DFT results

monoclinic Ba3LaS4 (P2/c), (110) surface, 11.1 Å film by r²SCAN+SOC -> density of states within about 0.2 eV of the Fermi level 0.311 states/eV per atom
tetragonal LaFeIrSi2 (I-4m2) by r²SCAN+rVV10 -> formation energy -0.79 eV per atom
trigonal Ir2In3 (P-3m1), (0001) surface, 16.5 Å film by DFT (PBEsol) -> work function 4.34 eV
Ti2Ni9Zn (P4/mmm) by r2SCAN meta-GGA -> density of states within about 0.4 eV of the Fermi level 0.854 states/eV per atom, largest spin moment on one atom 0.006 μB
monoclinic LuSbI6 (C2), point defect Br_I (site 3 of 3), 1 in 24 by HSE06+SOC -> theoretical widest gap near the Fermi level 2.684 eV, theoretical gap between filled and empty levels 2.684 eV
rhombohedral SrLa2RuO6 (R-3), neutral point defect Vac_La, 30-atom cell, from the pure elements by MACE-MPA-0 (machine-learned potential) -> formation energy 6.56 eV
orthorhombic CdZn2Te3 (C222_1), neutral point defect Vac_Zn (site 2 of 2), 24-atom cell by r2SCAN meta-GGA -> mean outward shift of the defect site's first shell of neighbours -0.096 Å, largest shift of a host atom 0.125 Å
trigonal Mg4Au2Ag3 (P-3m1), neutral point defect Mg_Ag (8-fold site), 36-atom cell by r2SCAN meta-GGA -> density of states within about 0.4 eV of the Fermi level 0.257 states/eV per atom